{"compound": "(100)-oriented In1 Pd2 Y2 surface", "space_group": "#127", "system": "15.3 Å thick", "method": "HSE06", "remark": "doubtful: it includes the strain energy of another functional's geometry", "surface formation energy [J/m2]": 1.37}
{"compound": "(0001)-oriented Br3 Ca1 K1 surface", "space_group": "#148", "system": "14.3 Å thick", "method": "WC", "remark": "doubtful: it includes the strain energy of another functional's geometry", "surface formation energy [J/m2]": 0.12}